Computed values

Sr<sub>2</sub>Ge<sub>3</sub>Se<sub>8</sub> (No. 12) | HSEsol | calculated E<sub>g</sub> 0.43 eV
Ti<sub>2</sub>Cr (No. 139), (001) plane strained biaxially by -1.5% | SCAN | calculated E<sub>g</sub> 0.00 eV
CsKRhF6 (P3m1), +3% shear strain between [0001] and [1-100] | HSE06 | calculated E<sub>g</sub> 2.25 eV
Li<sub>2</sub>AgAsSeS<sub>3</sub> (No. 8) | PBEsol | calculated E<sub>g</sub> 1.10 eV